Formula & System & Method & Remark & Ga 1s BE shift (initial state only) vs. mean Ga BE of the defect-free film [eV] & Defect-induced initial-state shift in the Ga 1s binding energy of the same atom [eV] \\
\hline
low-density a-InGaZnO4 (ρ = 5.53 g/cm³) & Ga atom (bonded to 4 O; to 5 O without the defect; 3.02 Å from the defect) at interstitial H (charge -1; as a hydroxyl; nearest metals In at 2.5 Å, In at 2.7 Å, Ga at 2.9 Å, In at 3.0 Å and Ga at 3.0 Å) & r²SCAN & not checked against measurements; a learned potential made the glass; it may ionize in a larger cell; metals trap two of the electrons, and in HSE06 such forms are almost never as stable as charge +1; without the cell's charged background, about 0.2 eV higher per unit of positive charge; with the core hole its sign may differ & -0.25 & -0.29 \\